Calculated properties

| Formula | Symmetry | Functional | Result |
|---|---|---|---|
| MoNiPt intermetallic | Imm2, orthorhombic | r2SCAN | quadrupole coupling size (Ni) 10.1 MHz; highest NQR line (Ni) 5.49 MHz |
| Sr4CoSbO8 | Cmmm | r2SCAN+U | quadrupole coupling size (Sb) 3.13 MHz; highest NQR line (Sb) 0.851 MHz |
| stannite-type CoCu₂SiS₄ | - | r2SCAN | quadrupole coupling size (Co) 50.4 MHz; highest NQR line (Co) 10.8 MHz; field gradient Vzz (Si) 0.25 ×10²¹ V/m²; field gradient's asymmetry (Si) 0.04; field gradient Vzz (S) 9.93 ×10²¹ V/m²; field gradient's asymmetry (S) 0.28 |
| CaTiBi₃ intermetallic | Pbcm, orthorhombic | r2SCAN+rVV10 | quadrupole coupling size (Ti) 15.5 MHz; highest NQR line (Ti) 3.31 MHz |
| palladium platinum boride PdPt₂B | Pnma, orthorhombic | r2SCAN | quadrupole coupling size (B) 0.681 MHz; highest NQR line (B) 0.372 MHz |
| MnVF4 | P21/c | r2SCAN+U | quadrupole coupling size (V) 1.48 MHz; highest NQR line (V) 0.310 MHz |
| Cr2TiO5 | C2/c | r2SCAN+U | quadrupole coupling size (Ti) 38.5 MHz; highest NQR line (Ti) 8.09 MHz |
| NaBaPt₂Pb₄ intermetallic | Amm2, orthorhombic | r2SCAN | quadrupole coupling size (Ba) 55.9 MHz; highest NQR line (Ba) 30.1 MHz |